Computed values

crystal  symmetry  case  measured  theory  remark  result
Na2ZnGeTe4  I-4, #82  -  -  DFT-r2SCAN  -  magnetic moment 0.00 μB per atom
Zr2GeSeS4  P21/m  -  -  DFT-HSE06  -  magnetic moment 0.00 μB per atom
Mn40Fe15Be  P1, #1  -  -  DFT-r2SCAN  -  density 7.04 g/cm³; energy above competing phases 101 meV/atom; cohesive energy 3.53 eV/atom; states at Fermi level 0.75 per eV per atom
Zn3AsTe2  P1, #1  -  -  r²SCAN+rVV10  -  formation energy -0.35 eV per atom
MgWSiN4  R3  -  -  DFT-r2SCAN  -  formation energy -0.93 eV per atom
Sr6In2NF (112) surface  I4/mmm, #139  -  -  DFT-r2SCAN  -  surface energy 0.65 J/m²
GdLuScH3O3  Imm2, #44  -  -  DFT-r2SCAN  -  volume 11.3 Å³ per atom
Sr2TeBr2  P-3m1, #164  -  -  DFT-HSE06  -  theoretical least direct gap 4.09 eV
Pt8Al  C2/m  -  -  DFT-r2SCAN  -  volume 15.1 Å³ per atom
Zr3Ni6Al2  P-6m2  -  -  DFT-r2SCAN  -  magnetic moment 0.00 μB per atom
Ge(CN2)2  P-4n2, #118  -  -  DFT-HSE06  -  theoretical band gap 5.26 eV
NiCrO4  Cmcm, #63  -  -  r²SCAN+U  -  density 4.19 g/cm³; energy above competing phases -105 meV/atom
EuGe16Te31  P1  -  -  r²SCAN+rVV10  -  bulk modulus 16 GPa
ZnUO4 (101) surface  P2/c, #13  -  -  DFT-r2SCAN  -  ionization energy 7.66 eV
Hf2Zr2WC5  P63/mmc, #194  -  -  DFT-PBEsol  -  bulk modulus 272 GPa
Ca2MoTeO8  P2  -  -  DD-RSH-CAM with spin-orbit coupling  -  theoretical band gap 5.27 eV
CaIn3GeN5  C2221  -  -  DFT-HSE06  -  theoretical least direct gap 1.54 eV; theoretical band gap with spin-orbit coupling 1.54 eV
Rb2TiO3  Cmce  -  -  DFT-r2SCAN  -  electron self-trapping energy 0.60 eV; depth of the self-trapped electron's level 1.66 eV; depth of the level of an electron self-trapped on Ti 1.66 eV
Cs2TiS3  Cmcm, #63  -  -  r²SCAN+rVV10  -  shear modulus 14 GPa; Young's modulus 36 GPa
Ca2ErTaO6  R3, #146  -  -  DFT-HSE06  4f levels left out  theoretical least direct gap 6.42 eV
Co2V2O7  P21/c  -  -  r²SCAN+U  -  shear modulus 51 GPa; Young's modulus 132 GPa
ordered inverse spinel Mg2TiO4  -  -  Mg2TiO4 (Fd-3m): formation enthalpy = -2164 kJ/mol (298 K)  DFT-r2SCAN  -  formation energy -3.16 eV per atom
ScSnSbO6  P42nm  (210) surface  -  DFT-r2SCAN  may be polar  surface energy 1.59 J/m²
Cu2CdGeTe3Se (001) surface  Cm, #8  -  -  r²SCAN+rVV10  -  semilocal electron affinity 4.40 eV; semilocal ionisation energy 4.64 eV